monoclinic Y6CSe5 (#12) | MGGAC | electronic DOS in a window of about ±0.4 eV centered on the Fermi energy: 0.389 states/eV per atom
θ-TaN (#187) | r²SCAN+rVV10 | electronic DOS in a window of about ±0.4 eV centered on the Fermi energy: 0.037 states/eV per atom
cubic ScAg5 (#216) | MS-PBEl | electronic DOS in a window of about ±0.4 eV centered on the Fermi energy: 0.547 states/eV per atom
Ni2Sn2Sb (P-1), As substituting for Sb, 1 in 6 | DFT-HSE06 | electronic DOS in a window of about ±0.4 eV centered on the Fermi energy: 0.336 states/eV per atom
tetragonal TiPtAl5 (#123), Ge replacing Al (GeAl) (12-fold site), substituted fraction x = 1/20 | DFT-HSE06 | electronic DOS in a window of about ±0.4 eV centered on the Fermi energy: 0.364 states/eV per atom
tetragonal Cs2Lu2Bi2S (#139) | DFT-r2SCAN | electronic DOS in a window of about ±0.4 eV centered on the Fermi energy: 0.249 states/eV per atom
orthorhombic ZrAgZnSn (#47), neutral Zr vacancy defect (VZr), cell size N_atoms = 32 | DFT-r2SCAN | electronic DOS in a window of about ±0.4 eV centered on the Fermi energy: 0.408 states/eV per atom
FeNb2S6, Se replacing S (SeS) (site 1 of 3) in a sheet, substituted fraction x = 1/18 | MS-B86bl | electronic DOS in a window of about ±0.4 eV centered on the Fermi energy: 0.190 states/eV per atom | spin polarization P close to the Fermi level: -24.76 % | total magnetic moment per cell: 6.867 μ_B | largest single-site spin moment (m_max): 2.310 μ_B
tetragonal PtCu (#141), neutral Pt vacancy defect (VPt), cell size N_atoms = 32 | DFT-HSE06 | electronic DOS in a window of about ±0.4 eV centered on the Fermi energy: 0.442 states/eV per atom
trigonal Hf3V2Se9Te (#156), Nb replacing vanadium (Nb(V)) (next to 6 Se), substituted fraction x = 1/6 | r²SCAN+D3(BJ) | electronic DOS in a window of about ±0.4 eV centered on the Fermi energy: 0.294 states/eV per atom | spin polarization P close to the Fermi level: 72.34 % | total magnetic moment per cell: 6.515 μ_B | largest single-site spin moment (m_max): 1.720 μ_B
WSi4C5 (R3m) | mBEEF | electronic DOS in a window of about ±0.4 eV centered on the Fermi energy: 0.238 states/eV per atom
NbNiGe (Pnma) | SG4 | electronic DOS in a window of about ±0.4 eV centered on the Fermi energy: 0.628 states/eV per atom